Calculated properties

[RPBE//rev-vdW-DF2] the reaction SiH2Cl2* → SiHCl2* + H* on Co/Si-terminated CoSi(100) precovered with 0.6 iPr-dad per nm², 1.56 nm² cell, iPr-dad: 1,4-diisopropyl-1,4-diazabutadiene: activation energy of the reverse reaction from the separately adsorbed products = 0.15 eV, energy of the activated complex relative to the reactant in the gas phase = -0.47 eV